Computed values

Mg2HfSnO6 in R3 / SevenNet-0 (machine-learned potential) / formation enthalpy: -2.66 eV/atom